Computed values

## amorphous Ga2O3, O atom (bonded to 3 Ga; 2.30 Å from the defect) at interstitial H (charge -1; as H on metal; nearest metals Ga at 1.6 Å, Ga at 2.0 Å, Ga at 2.7 Å, Ga at 2.9 Å and Ga at 2.9 Å)
r²SCAN results
remark: such values missed their lab check; a learned potential made the glass; usually not the lowest form at this charge
electric quadrupole coupling constant C_Q of the O-17 nucleus: 5.67 MHz
asymmetry parameter of the nuclear quadrupole interaction: 0.43

## amorphous In2O3, O atom (bonded to 4 In; 3.00 Å from the defect) at an O vacancy holding one H (charge +1; as H on metal; the missing O was bonded to 4 In; nearest metals In at 2.0 Å, In at 2.4 Å, In at 2.5 Å, In at 2.6 Å and In at 3.4 Å)
r²SCAN results
remark: such values missed their lab check; a learned potential made the glass
electric quadrupole coupling constant C_Q of the O-17 nucleus: -0.99 MHz
asymmetry parameter of the nuclear quadrupole interaction: 0.56

## amorphous In-Ga oxide (In:Ga = 1:5), O atom (bonded to 3 Ga; 3.17 Å from the defect) at an O vacancy with two H 3.9 and 4.1 Å away (charge 0; as two H on metals; the missing O was bonded to 3 Ga; the metals nearest to the vacant site are Ga at 2.1 Å, Ga at 2.1 Å, Ga at 2.8 Å, Ga at 2.9 Å and Ga at 2.9 Å)
r²SCAN results
remark: such values missed their lab check; a learned potential made the glass; includes a lasting rearrangement of the glass
electric quadrupole coupling constant C_Q of the O-17 nucleus: 6.35 MHz
asymmetry parameter of the nuclear quadrupole interaction: 0.13

## amorphous mixed oxide of indium, gallium and zinc in the atomic proportions 1:4:1, O atom (bonded to 3 Ga and 1 Zn; 2.97 Å from the defect) at an O vacancy holding one H (charge -1; as H on metal; the missing O was bonded to 1 In, 2 Ga and 1 Zn; nearest metals Zn at 2.1 Å, In at 2.2 Å, Ga at 2.2 Å, Ga at 2.8 Å and Zn at 3.1 Å)
r²SCAN results
remark: such values missed their lab check; a learned potential made the glass; it may ionize in a larger cell; metals trap two of the electrons, and in HSE06 such forms are almost never as stable as charge +1
electric quadrupole coupling constant C_Q of the O-17 nucleus: -3.47 MHz
asymmetry parameter of the nuclear quadrupole interaction: 0.32